Simulation summary

We ran LAK on r2SCAN geometries on an O atom (bonded to 1 In, 1 Ga and 1 Zn; 3.55 Å from the defect) at interstitial H (charge +1; as a hydroxyl; nearest metals Zn at 2.4 Å, Zn at 2.4 Å, In at 2.7 Å, In at 3.4 Å and Ga at 3.5 Å) in amorphous In-Ga-Zn oxide (In:Ga:Zn = 2:2:1) (remark: such values missed their lab check; a learned potential made the glass) and found that its quadrupole coupling C_Q of ¹⁷O is 3.43 MHz.

We ran LAK on r2SCAN geometries on an O atom (bonded to 4 In; 3.47 Å from the defect) at an O vacancy (charge 0; the missing O was bonded to 2 In and 2 Ga; nearest metals Ga at 1.8 Å, In at 1.9 Å, Ga at 2.2 Å, In at 2.7 Å and Ga at 3.3 Å) in amorphous InGaO_x (In/Ga = 3/1) (remark: such values missed their lab check; a learned potential made the glass; it may ionize in a larger cell; the sign means little, as η is near 1) and found that its quadrupole coupling C_Q of ¹⁷O is 1.19 MHz.